When Pd$_3$Nb$_6$S$_{16}$Br$_2$ (space group P1, #1) (pair in the middle configuration) is calculated with r2SCAN+D3(BJ) (remark: doubtful: the reference from which the result counts may be unsound), the E$_{int}$ of the pair (< 0 for attraction) is -0.216 eV.

When Sr$_5$Ge$_3$ (space group I4/mcm, #140) is calculated with TPSS (remark: doubtful: the average over energy may be far from the value at the Fermi level itself, and can even change the other way), the N(E) within ~0.4 eV of E$_F$ is 0.584 states/eV per atom.